Simulation summary

La2BiAl3O9 [P-3m1] / r2SCAN+rVV10 (remark: doubtful) / average electron effective mass 0.45 m_e
GeZr₂O₆ [No. 21], constrained to the GeTi₂O₆ lattice / DFT-LDA / average electron effective mass 0.62 m_e
WMoO4 [Cm], at 2 GPa / r2SCAN+rVV10 (remark: doubtful) / average electron effective mass 0.64 m_e
LiAuCl2 [R-3m] / PBE+D3(BJ) / average electron effective mass 0.35 m_e
GaLi₂BO₄ [No. 12] / DFT-LDA / average electron effective mass 0.52 m_e
Cd3Ga2SnO8 [Cm], -1.2% biaxial strain in the (001) plane / DFT-LDA / average electron effective mass 0.17 m_e
Mg3Se2S [Imm2] / DFT-LDA / average electron effective mass 0.20 m_e
rhenium silver chloride (ReAg₂Cl₆) [No. 148] / DFT (PBEsol) (remark: not the ground state; doubtful) / average electron effective mass 1.13 m_e